DFT results

Calculations on BaSrB2O5 (P1, No. 1) with SG4 yield an electron effective mass m* of 0.51 m0.
Calculations on Sr4As2HBr (R-3m) with DFT (r2SCAN) yield an electron effective mass m* of 0.70 m0.
Calculations on CsRhSe2 (R-3m, No. 166) with revTPSS yield an electron effective mass m* of 0.30 m0.
With DFT (PBEsol), we obtain for Ag2SrGeCl6 (R3) an electron effective mass m* of 1.01 m0.
With MS2, we obtain for InBN2 (P-4m2) an electron effective mass m* of 0.16 m0.
Calculations on Al5As4Sb (I-4m2, No. 119) with MS1 (remark: doubtful) yield an electron effective mass m* of 0.36 m0.
Calculations on Ga2AlAsSe2S (Cm, No. 8) with DFT-LDA yield an electron effective mass m* of 0.12 m0.
With r2SCAN-L, we obtain for MgZnCuInS4 (I-4, No. 82) an electron effective mass m* of 0.20 m0.
Calculations on SrTlGaP2 (C2/m, No. 12) with hybrid DFT (HSE06) yield an electron effective mass m* of 0.07 m0.
Calculations on NaTlSe2 (R3m, No. 160) with r2SCAN-L (remark: doubtful: the gap is so narrow that the bands may be inverted) yield an electron effective mass m* of 0.09 m0.
Calculations on K2BaSrI6 (R3) with DFT (r2SCAN) yield an electron effective mass m* of 0.35 m0.
Calculations on BeAlSiP3 (Cc) with r2SCAN+D3(BJ) (remark: doubtful) yield an electron effective mass m* of 0.35 m0.
Calculations on PbHg4S4Se (R3m, No. 160) with DFT (r2SCAN) (remark: doubtful: the gap is so narrow that the bands may be inverted) yield an electron effective mass m* of 0.06 m0.
Calculations on RbTlI2O6 (Pm) with MS0 yield an electron effective mass m* of 0.50 m0.
Calculations on BaYAgS3 (Cmcm, No. 63) with DFT (PBEsol) yield an electron effective mass m* of 0.71 m0.
With DFT (r2SCAN), we obtain for NaCdSb (P63/mmc) an electron effective mass m* of 0.06 m0.
Calculations on FrAgS (Cmcm, No. 63) with DFT (PBEsol) yield an electron effective mass m* of 0.33 m0.
With r2SCAN+D3(BJ)-ATM, we obtain for LaScSe2O2 (Aea2) an electron effective mass m* of 0.45 m0.
Calculations on Cd4Mg2Se3STe2 (C2, No. 5) with PBEsol+D3(BJ) yield an electron effective mass m* of 0.10 m0.
Calculations on Ca4MgTe3S2 (Imm2) with DFT-LDA (remark: doubtful) yield an electron effective mass m* of 0.43 m0.
Calculations on Ag2InAlS2Se2 (C2, No. 5) with MVS yield an electron effective mass m* of 0.22 m0.
With PBEsol+D3(BJ), we obtain for PbCdSTe (P3m1) an electron effective mass m* of 0.36 m0.
With TASK, we obtain for RbIrS2 (R-3m, No. 166) an electron effective mass m* of 0.48 m0.
Calculations on SrRhO6I (P312) with DFT (r2SCAN) yield an electron effective mass m* of 0.95 m0.